DFT results

| Crystal | Symmetry | Case | Theory | Result |
|---|---|---|---|---|
| Ge1 Sb2 Se2 Te2 | R-3m | +1% biaxial strain in the (10-10) plane | PET-OMat-S (machine-learned potential) | ΔE vs. the undeformed cell 1.267 meV atom⁻¹; mean in-plane stress (negative in compression) 0.724 GPa |
| In1 N4 Sc3 | Pmmm | -2.4% biaxial strain in the (010) plane | DFT-PBEsol | ΔE vs. the undeformed cell 18.89 meV atom⁻¹; mean in-plane stress (negative in compression) -11.54 GPa |
| Ag2 O4 Si1 Zn1 | Pc | -0.5% uniaxial strain along [001] | PET-MAD-S 1.6 (machine-learned potential) | ΔE vs. the undeformed cell 0.067 meV atom⁻¹; uniaxial stress (tension positive) -0.341 GPa |
| As1 B6 P2 Sb3 | P3m1 | -2.4% biaxial strain in the (10-10) plane, other dimensions held | r²SCAN+rVV10 | ΔE vs. the undeformed cell 19.83 meV atom⁻¹; mean in-plane stress (negative in compression) -9.215 GPa |
| Pb1 Se2 | I4/mcm | -1.5% uniaxial strain along [100] | DFT-r2SCAN | ΔE vs. the undeformed cell 0.463 meV atom⁻¹; uniaxial stress (tension positive) -0.368 GPa |
| FeSi | Pm-3m | +3% biaxial strain in the (001) plane, other dimensions held | HISS | ΔE vs. the undeformed cell 39.88 meV atom⁻¹; mean in-plane stress (negative in compression) 20.55 GPa |
| bromellite (BeO) | - | -2.25% uniaxial strain along [0001] | Tersoff (force field) | ΔE vs. the undeformed cell 5.825 meV atom⁻¹; uniaxial stress (tension positive) -11.25 GPa |
| As2 Ga3 P1 | P3m1 | +0.5% uniaxial strain along [0001] | MS2 | ΔE vs. the undeformed cell 0.251 meV atom⁻¹; uniaxial stress (tension positive) 0.726 GPa |